Computed values

At the HSE06 (relaxed in HSE06) level, interstitial H in amorphous In-Ge oxide (In:Ge = 5:1) (remark: a learned potential made the glass; not checked against measurements; the RPA puts such levels lower in energy; some of its traps are shallow in r2SCAN, and may ionise in a larger cell) shows a standard deviation over samples of the +1/-1 transition level, between each charge's most stable site of 0.18 eV. According to DFT-HSE06, interstitial H in a non-crystalline In-Sn-Zn mixed oxide (In:Sn:Zn = 3:1:2 by moles of metal) (remark: a learned potential made the glass; not checked against measurements; the RPA puts such levels lower in energy) has a standard deviation across samples of the (+1/-1) charge transition level, using the most stable site for each charge state (hydride only for charge -1) of 0.08 eV. According to HISS, interstitial H in amorphous In-Mg oxide (In:Mg = 5:1) (remark: a learned potential made the glass; not checked against measurements; some of its traps are shallow in r2SCAN, and may ionise in a larger cell) has a standard deviation over samples of the +1/-1 transition level, between each charge's most stable site of 0.18 eV. At the HISS level, an extra H atom placed interstitially in amorphous In-Ga-Sn-Zn oxide with In:Ga:Sn:Zn = 2:1:1:2 (remark: a learned potential made the glass; not checked against measurements; some of its traps are shallow in r2SCAN, and may ionise in a larger cell) shows a standard deviation over samples of the +1/-1 transition level, between each charge's most stable site of 0.23 eV.